Relaxed structures from a DFT study of (2,4-dimethylpentadienyl)(ethylcyclopentadienyl)ruthenium adsorbed on α-cristobalite SiO2(101) with 4.9 single silanols per nm²

They can include metastable forms and reference structures, such as a clean host or a free molecule. Learned potentials proposed many of the starting structures, and made any amorphous part.

A slab (C14H36O64RuSi32), relaxed in r2SCAN+rVV10 with the first 40 atoms held:
147
Lattice="12.8567 0 0 -2.0524 12.6918 0 0 0 32" pbc="T T F"
H 7.08 2.814 5
H 3.353 5.987 5
H -0.375 9.16 5
H 8.755 12.333 5
H 1.73 0.184 5.474
H 10.859 3.357 5.474
H 7.132 6.53 5.474
H 3.405 9.703 5.474
O 5.86 1.102 6.332
O 2.133 4.275 6.332
O 11.262 7.448 6.332
O 7.535 10.621 6.332
Si 6.589 2.542 6.355
Si 2.862 5.715 6.355
Si -0.866 8.888 6.355
Si 8.264 12.061 6.355
Si 2.254 0.294 6.843
O 9.267 0.518 6.773
Si 11.383 3.467 6.843
O 5.539 3.691 6.773
Si 7.656 6.64 6.843
O 1.812 6.864 6.773
Si 3.929 9.813 6.843
O 10.941 10.037 6.773
O 0 2.816 6.898
O 9.129 5.989 6.898
O 5.402 9.162 6.898
O 1.675 12.335 6.898
Si 5.232 0.017 7.345
O 2.383 1.84 7.29
Si 1.505 3.19 7.345
O 11.512 5.013 7.29
Si 10.634 6.363 7.345
O 7.785 8.186 7.29
Si 6.907 9.536 7.345
O 4.058 11.358 7.29
O 7.806 2.577 7.414
O 4.078 5.75 7.414
O 0.351 8.923 7.414
O 9.48 12.096 7.414
Si 1.649 8.069 7.838
Si 9.104 1.717 7.856
O 10.408 2.672 7.864
Si 5.378 4.893 7.853
O 6.681 5.846 7.864
O 2.954 9.019 7.865
Si 10.781 11.237 7.851
O -0.776 12.196 7.862
O 5.271 0.664 8.821
O 1.508 3.815 8.838
O 10.657 6.99 8.831
O 6.945 10.15 8.836
O 1.418 7.492 9.322
O 10.611 10.641 9.341
O 8.901 1.147 9.355
O 5.182 4.333 9.358
O 9.188 5.319 10.231
O 1.76 11.681 10.211
Si 4.604 0.4 10.259
O 0.056 2.181 10.293
Si 0.855 3.586 10.295
Si 9.98 6.734 10.27
O 5.479 8.514 10.282
Si 6.299 9.91 10.292
O 3.583 1.603 10.603
O 8.97 7.944 10.612
O 5.287 11.132 10.601
O -0.129 4.81 10.661
Si 1.939 7.708 10.832
Si 9.383 1.339 10.892
Si 5.654 4.538 10.894
Si 11.087 10.863 10.874
O 3.388 7.028 11.014
O 10.851 0.712 11.11
O 7.122 3.921 11.136
O -0.292 10.259 11.13
O 2.106 9.268 11.218
O -1.657 12.434 11.22
O 9.497 2.904 11.278
O 5.751 6.095 11.312
O 5.753 0.401 11.396
Si 12.39 1.098 11.388
O 2.033 3.579 11.412
Si 8.673 4.286 11.375
O 11.121 6.721 11.414
Si 4.905 7.472 11.38
O 7.453 9.916 11.422
Si 1.256 10.637 11.35
Si 3.358 2.717 11.752
O 4.61 3.736 11.842
Si -0.364 5.957 11.784
O 0.878 6.988 11.808
Si 8.788 9.062 11.78
O 10.039 10.089 11.821
Si 5.03 12.236 11.754
O 8.334 0.563 11.852
O 8.877 4.982 12.836
O 5.018 8.227 12.809
O 1.505 11.314 12.816
O 12.548 1.694 12.888
H 2.936 5.515 13.056
H 2.426 11.305 13.117
H 0.589 1.828 13.211
O 3.071 1.992 13.185
H 9.755 4.907 13.231
H 8.634 7.388 13.239
O 8.627 8.351 13.224
O 4.677 11.488 13.159
H 3.32 1.063 13.258
O -0.61 5.335 13.262
H 5.03 10.595 13.273
H 4.86 7.708 13.629
H 5.979 5.094 13.715
H 0.162 5.145 13.806
H 2.412 7.984 13.988
C 2.675 5.763 14.074
H 6.682 6.604 14.417
C 6.033 5.753 14.574
C 2.42 7.074 14.569
H 5.556 3.163 14.971
H 2.685 3.771 15.079
C 2.538 4.839 15.154
H 6.273 8.119 15.381
Ru 4.188 6.28 15.605
C 5.977 5.081 15.828
H 7.046 3.232 15.904
C 6.009 3.578 15.874
C 2.135 6.958 15.966
C 5.397 8.035 16.013
H 4.883 8.983 16.157
C 2.2 5.576 16.335
H 1.875 7.772 16.627
H 5.489 3.175 16.744
C 5.761 5.799 17.043
C 5.387 7.173 17.152
H 2.365 2.942 17.326
H 0.762 4.844 17.698
C 1.844 5.022 17.679
H 5.636 5.198 17.939
C 2.57 3.735 18.046
H 3.649 3.895 18.067
H 4.089 8.416 18.323
H 2.034 5.79 18.435
C 4.85 7.65 18.474
H 2.255 3.379 19.028
H 4.419 6.838 19.061
H 5.654 8.104 19.061
